Simulation summary

1. adsorbate-free Ru (0001) facet, surface Ru atom (bonded to 9 Ru, and to O of the adsorbate; level with the adsorbate-free surface's top heavy atom) beside reacted MoOCl4 (split into ClMoO (on Ru) and 3 × Cl (on Ru)), 0.99 nm⁻² coverage: r2SCAN on r2SCAN+rVV10 geometries (remark: other products may be lower) ground-state QTAIM charge of Ru 0.19 e, final-state Bader charge of Ru, including the core-hole charge -0.12 e